Q: What does RPBE//rev-vdW-DF2 give for the dissociation of adsorbed CHCHCHCHCH into adsorbed CHCHCHCHC and H on Ru(10-11)?
A: The activation barrier from the adsorbed reactant is 0.30 eV.

Q: What does harmonic transition-state theory on RPBE//rev-vdW-DF2 give for the reaction Si<sub>2</sub>H<sub>6</sub>* + F* → SiH<sub>3</sub>SiH<sub>2</sub>* + HF* on Ir(111) precovered with 11.6 F per nm² (1.03 nm² cell) (remark: a pose with a barely broken bond is lower; an adsorbate has partly split; an adsorbed state may be short-lived; it may split as it lands; only an estimate, as no saddle converged; may be too fast, as any rise to the separated fragments isn't counted)?
A: The log10 of the forward rate constant in s⁻¹ (200 °C, per site at unit coverages) is 8.0, the log10 of the forward rate constant in s⁻¹ (300 °C, per site at unit coverages) is 8.9 and the log10 of the forward rate constant in s⁻¹ (400 °C, per site at unit coverages) is 9.5.

Q: What does HSEsol give for Si-site Cd in α-quartz silica (P3<sub>2</sub>21, no. 154) (in its lowest form at each charge) (remark: a doubtful state; depends on the cell's size; not checked against measurements)?
A: The relaxation volume (charge 0) is -4.4 Å³, the slope of the formation energy with tensile biaxial strain in the (001) plane (charge 0) is 63 meV/%, the slope of the formation energy with tensile strain under uniaxial stress along [100] (charge 0, minimum over orientations) is -80 meV/% and the slope of the formation energy with tensile strain under uniaxial stress along [100] (charge 0, maximum over orientations) is 174 meV/%.

Task: estimate the r²SCAN-D4//ωB97X-D3(BJ) result for gaseous Pt(OH)2 (name: dihydroxoplatinum) (remark: not checked against measurements; an electronic state is unsure).
Answer: anion vertical detachment energy 2.52 eV

Q: What does scalar-relativistic ωB97M-V give for the isolated neutral Co–Ag diatomic system (lowest electronic state found, relative to the separate atoms) (remark: not checked against measurements)?
A: The interaction energy (0.3 Å apart) is 8082.3 eV, the interaction energy (0.35 Å apart) is 5432.1 eV, the interaction energy (0.4 Å apart) is 3774.1 eV, the interaction energy (0.45 Å apart) is 2711.5 eV, the interaction energy (0.5 Å apart) is 1990.6 eV and the interaction energy (0.6 Å apart) is 1046.9 eV.

Q: What does PBEsol on HSE06 geometries give for the Al-F pair (Al<sub>Hf</sub>–F<sub>i</sub>) in m-hafnium oxide (charge -1, spin 1/2, about C1 symmetry, nucleus: F with 3 Hf at 2.12 to 2.66 Å and 3 O at 2.36 to 2.42 Å, part of the defect, 2.36 Å from the atom with the most spin) (remark: this charge is never the stable one)?
A: The net spin on the atom (in its Voronoi cell) is 0.002 electrons.

Q: What does DD-r²SCAN give for the Mg-O pair (Mg<sub>Si</sub>–O<sub>i</sub>) in beta-silicon nitride (P6<sub>3</sub>/m, no. 176) (in its lowest form at each charge) (remark: not checked against measurements)?
A: The relaxation volume (charge -1, Fermi level at the valence band top) is 11.9 Å³ and the relaxation volume (charge -1, Fermi level at the conduction band bottom) is 9.7 Å³.

Q: What does PBEsol give for Ir/α-Al<sub>2</sub>O<sub>3</sub>(0001) (single adatom, clean surface) (remark: the same calculation in r2SCAN+rVV10 missed its lab check on barriers)?
A: The hopping diffusion barrier in the easiest direction is 0.687 eV.

Task: estimate the LAK on r²SCAN geometries result for an O atom (bonded to 1 In, 1 Ga and 1 Zn at 1.83 to 2.04 Å) in amorphous In-Ga-Zn oxide (In:Ga:Zn = 3:1:2) (defect-free, quenched sample 5) (remark: such values missed their lab check; a learned potential made the glass).
Answer: quadrupole coupling C_Q of ¹⁷O 3.67 MHz

Task: estimate the PBE0-D3(BJ)//ωB97X-D3(BJ) result for the reactant adduct in the vapor-phase protolysis step NbCl<sub>5</sub> + N<sub>2</sub>H<sub>4</sub> → Nb(NH<sub>2</sub>NH)Cl<sub>4</sub> + HCl (singlet) (remark: not checked against measurements).
Answer: enthalpy at 298 K relative to the separated reactants -115.6 kJ/mol

Task: estimate the ωB97M-V//PBE0-D3(BJ) result for the gas-phase reaction Hf(CH3O)(MeCp)2(CH3) → Hf(HCHO)(MeCp)2 + CH4 (remark: not checked against measurements).
Answer: reaction enthalpy at 298 K 105.4 kJ/mol

Task: estimate the CCSD(T)//ωB97X-D3(BJ) result for the gas-phase dissociative electron attachment e⁻ + SiF3(OEt) → SiF3⁻ + OEt (remark: not checked against measurements; a structure keeps a stray imaginary mode).
Answer: thermochemical threshold energy at 0 K 3.11 eV

Q: What does rev-vdW-DF2 give for Cl<sub>2</sub> adsorbed on the clean Mo(110) surface (coverage 0.89 per nm², reacted: split into 2 × Cl (on Mo), 1 Cl-Cl bond opened) (remark: the same calculation in r2SCAN+rVV10 missed its lab check)?
A: The reactive adsorption energy from the gas (negative if exothermic) is -6.07 eV.

Task: estimate the DD-PBE0 result for O_i defect in amorphous In-Ga oxide, cation ratio In:Ga = 1:2 (at a site where it rests at charge 0 as a peroxide ion, with O bonded to Ga at 1.90 Å, Ga at 2.05 Å, and O bonded to Ga at 1.97 Å, Ga at 2.01 Å, Fermi level at the conduction band minimum, against ½O2) (remark: a learned potential made the glass; not checked against measurements, and a related check on crystals missed; a single hole may be bound too weakly; one site in one model).
Answer: formation energy (charge -1) -0.01 eV

Task: estimate the PBE0-D3(BJ)//ωB97X-D3(BJ) result for the gas-phase ion-pair formation e⁻ + SnMe2(SiH3) → SnMe2⁺ + SiH3⁻ + e⁻ (remark: not checked against measurements).
Answer: thermochemical threshold energy at 0 K 7.95 eV

Q: What does r²SCAN+rVV10 give for a polar o-phase (Pca21) HfO<sub>2</sub> (001) layer between two grounded Si-terminated NiSi<sub>2</sub> (001) contacts (8 cation planes thick, fluorite-type NiSi2 strained to fit the film, abrupt single-domain model, polarization counted from cubic fluorite) (remark: not checked against measurements; the electrode is strained by up to 6.7%; an electrode reconstructed)?
A: The out-of-plane electric field in the film (negative if it opposes the polarization) is -1.7 MV/cm.

Q: What does harmonic transition-state theory on RPBE//rev-vdW-DF2 give for hydrogen transfer from adsorbed SiH<sub>2</sub>I<sub>2</sub> to the Si-terminated HfSi(210) surface (b < c < a setting) to form adsorbed SiHI<sub>2</sub> (remark: it probably has a faster way to split)?
A: The log10 of the forward rate constant in s⁻¹ (200 °C) is 11.5, the log10 of the forward rate constant in s⁻¹ (300 °C) is 11.8, the log10 of the forward rate constant in s⁻¹ (400 °C) is 12.0 and the log10 of the reaction probability per collision from the gas (300 °C) is 0.0.

Q: What does ωB97M-V//ωB97X-D3(BJ) give for gaseous Ta(NtBu)H (name: (tert-butylimido)hydridotantalum) (remark: a ground state's spin is unsure; spin-contaminated; lacks the spin-orbit correction)?
A: The change in the cation's energy on relaxing from the neutral's geometry is -0.13 eV and the change in the anion's energy on relaxing from the neutral's geometry is -0.08 eV.

Q: What does r²SCAN on HSE06 geometries give for Ti-site Fe in anatase titanium dioxide (I4<sub>1</sub>/amd, no. 141) (charge -1, spin 5/2, about D2d symmetry, nucleus: Fe with 6 O at 1.98 to 2.04 Å, part of the defect and with the most spin) (remark: transition-metal guests' couplings missed their lab check; the orbital term is left out, and may be large)?
A: The isotropic ⁵⁷Fe hyperfine coupling a is -16.8 MHz and the axial ⁵⁷Fe hyperfine coupling b (A∥ = a + 2b) is 0.02 MHz.

Task: estimate the r²SCAN with semicore states result for a Ga atom (bonded to 4 O at 1.79 to 1.88 Å) in amorphous 2:2:1 indium-gallium-zinc oxide (defect-free, quenched sample 3) (remark: such values missed their lab check; a learned potential made the glass).
Answer: quadrupole coupling C_Q of ⁷¹Ga -26.6 MHz

Q: What does ωB97M-V//ωB97X-D3(BJ) give for TaI → Ta + I (gas phase) (remark: not checked against measurements; includes a large, rough spin-orbit shift; a ground state's spin is unsure; an atom's spin-orbit lowering may be too small)?
A: The bond dissociation energy at 0 K is 2.17 eV.

Q: What does B2GP-PLYP-D3(BJ)//ωB97X-D3(BJ) give for gaseous HfF2(OH)2 (name: difluorodihydroxohafnium) (remark: not checked against measurements; the ion is at best metastable; a dipole-bound anion wouldn't show in this basis)?
A: The adiabatic electron affinity is -0.26 eV.

Q: What does rev-vdW-DF2 give for Nb<sub>7</sub>P<sub>4</sub> (C2/m, no. 12)?
A: The shortest Nb-Nb distance is 2.855 Å and the shortest Nb-P distance is 2.453 Å.

Task: estimate the r²SCAN+rVV10 result for rearranged clean β-Ga<sub>2</sub>O<sub>3</sub>(010) + 14.6 H(ads) per nm² (1.37 nm² cell) (remark: a rebuilt layer, which a real surface needn't reach).
Answer: mean Bader charge before the modification (surface Ga bonded to 1 H of the added atoms) 1.93 e, mean Bader charge after the modification (surface Ga bonded to 1 H of the added atoms) 1.70 e, mean length of the intact back bonds to O before the modification (surface Ga bonded to 1 H of the added atoms) 1.938 Å and mean length of the intact back bonds to O after the modification (surface Ga bonded to 1 H of the added atoms) 1.905 Å

Q: What does optB88-vdW//rev-vdW-DF2 give for Ru(CO)<sub>3</sub> on the Ru/Si-terminated CsCl-type RuSi(110) surface (remark: the same calculation in rev-vdW-DF2 missed its lab check)?
A: The formation energy (against Ru(s), CH4(g), H2O(g) and H2(g)) is 4.04 eV.

Task: estimate the CCSD(T)//ωB97X-D3(BJ) result for HfF<sub>2</sub>⁺ formation from gas-phase HfHF<sub>2</sub> (e⁻ + HfHF<sub>2</sub> → HfF<sub>2</sub>⁺ + H + 2e⁻) (remark: not checked against measurements).
Answer: thermochemical threshold energy at 0 K 10.66 eV

Q: What does r²SCAN+rVV10 give for Cu_6 cluster on monolayer WS<sub>2</sub> (lowest heaped or upright form)?
A: The shortest Cu-Cu distance within the cluster is 2.34 Å, the shortest distance to a surface S atom is 2.22 Å, the net Bader charge on the cluster is 0.69 e, the net Hirshfeld spin moment on the cluster is 0.0 μB and the adhesion energy against the free cluster frozen in this shape (positive if bound) is 3.39 eV.

Task: estimate the optB88-vdW//rev-vdW-DF2 result for CH3CHC adsorbed on Si-terminated C49-TiSi2(021) (axes a < c < b) (remark: the same calculation in rev-vdW-DF2 missed its lab check).
Answer: formation energy (against CH4(g) and H2(g)) 2.62 eV

Task: estimate the r²SCAN-D4//ωB97X-D3(BJ) result for electron ionization of gaseous BH<sub>2</sub>(PH<sub>3</sub>) with neutral loss of BH<sub>2</sub> to leave PH<sub>3</sub>⁺ and 2 free electrons (remark: not checked against measurements).
Answer: thermochemical threshold energy at 0 K 11.38 eV

Q: What does RPBE give for Ti substituting for Al at the Σ5 (210)[001] symmetric tilt grain boundary in L12 Al3Sc (0.89 solute atoms per nm²) (remark: not checked against measurements)?
A: The segregation energy from the same sort of site in bulk Al3Sc (negative if bound) (most stable site) is -0.47 eV.

Q: What does optB88-vdW//r²SCAN+rVV10 give for the reaction Ta(NMe2)5 → Ta(NMe2)4* + NMe2* (Ta(NMe2)5 = pentakis(dimethylamido)tantalum) on bare W(110) (1.13 nm² cell) (remark: r2SCAN+rVV10 missed its lab check on barriers; the adsorbed molecule has a nearly broken bond)?
A: The activation barrier (from the adsorbed state) is -0.03 eV.

Task: estimate the RPBE on rescaled rev-vdW-DF2 geometries result for substitutional Mg on the Ni site 0.7 Å below the Ni-terminated δ-Ni<sub>2</sub>Si(100) surface (axes b < a < c, Mg relaxes off the site) (remark: the same calculation in rev-vdW-DF2 missed its lab check on pure metals).
Answer: segregation energy (from the like site 3.8 Å deep, negative if this site is favored) -1.15 eV